Computed values

formula, space group, system, method, remark, effective vibrational energy ħΩ of the charge 0 state along the 0/-1 configuration coordinate [meV], Huang–Rhys S of the final charge state -1 after a vertical transition at the geometry of charge state 0, effective vibrational energy ħΩ of the charge -1 state along the 0/-1 configuration coordinate [meV]
monoclinic HfO2, P21/c, "Mg on Hf's site, net spin 0 μB at charge 0 and 1 μB at charge -1", DD-r2SCAN, one charge is never the lowest (negative U); one vibration describes it poorly; such values missed their lab check, 83, 120, 35